At the RPBE level, diffusion of the pair of substitutional B and a vacancy on Si sites along the Σ11 (113)[1-10] symmetric tilt grain boundary in fluorite NiSi2 (remark: not checked against measurements) shows a segregation energy of the defect from the NiSi2 lattice interior (negative = trapped at the boundary) of -1.36 eV.